GaBAs$_{2}$ [No. 42], neutral Cu interstitial defect ($\mathrm{Cu_{i}}$), 32-atom cell, chemical potentials of the pure elements; vdW-DF2; formation enthalpy: 2.44 eV
Ta$_{3}$Bi$_{2}$S$_{6}$ [No. 193], neutral O interstitial defect ($\mathrm{O_{i}}$), 44-atom cell, chemical potentials of the pure elements; MACE-MPA-0 (machine-learned potential); formation enthalpy: -1.12 eV